RuCo3Ni3 (R3m), (0001) plane strained biaxially by +2.25%, remaining dimensions unchanged
functional: r²SCAN
spin polarisation near the Fermi level: -57.05 %
largest spin moment on one atom: 2.047 μB
energy relative to the unstrained cell: 16.94 meV/atom
mean in-plane stress, positive in tension: 10.17 GPa

Zr2IrNi3Si4 (P-4m2)
functional: GGA-PBEsol
energy of formation: -0.9 eV/atom

CaCuO2 (Pmmn)
functional: HSE
computed band gap: 2.9 eV
measured: CaCuO2 (P4/mmm): band gap = 1.5 eV

CdHg2Zn2S5 (R3m), at 2 GPa
functional: HSE
mean electron mass: 0.14 m_e

Sr3Bi2O8 (R-3m)
functional: MACE-MPA-0 (machine-learned potential)
volume: 18 Å³/atom

HMnOI (Pmc21), -3% (010) biaxial strain
functional: DSH
computed band gap: 2.5 eV

ScGe3 (Cmcm)
functional: r²SCAN+SOC
density of states within about 0.2 eV of the Fermi level: 0.321 states/eV per atom

MoSe2 (C2/m)
functional: r²SCAN+rVV10
lattice constant a: 13.91 Å
lattice constant b: 3.295 Å
lattice constant c: 5.933 Å
density: 6.663 g/cm³
mean distance to the nearest neighbour: 2.535 Å
β of the conventional cell: 111.5 °
measured: MoSe2 (P63/mmc): density = 6.9 g/cm³

ZrTi2PtSi4 (Pm), +1.6% (001) biaxial strain
functional: GGA-PBEsol
density of states within about 0.2 eV of the Fermi level: 0.616 states/eV per atom
energy relative to the unstrained cell: 4.209 meV/atom
mean in-plane stress, positive in tension: 2.662 GPa

Ba2CaV2O7 (Cmc21)
functional: r²SCAN
net moment: 0.0 μB/atom

chalcopyrite CdSiAs2, -1.5% (100) biaxial strain
functional: revM06
computed band gap: 2.9 eV
measured: unstrained CdSiAs2 (chalcopyrite, I-42d): band gap = 1.55 eV (298 K, direct)

InGa3PNBi2 (Pmm2)
functional: PET-OMAD-S (machine-learned potential)
energy of formation: 0.0 eV/atom